Simulation summary

## monoclinic KNa2TlBrCl3 (space group Pm), (001)-plane biaxial strain: -1.5%
r²SCAN results
calculated band gap: 3.8 eV

## tetragonal YRu2Ga2B (space group P4/mmm)
r²SCAN results
resistivity at 300 K: 26 μΩ cm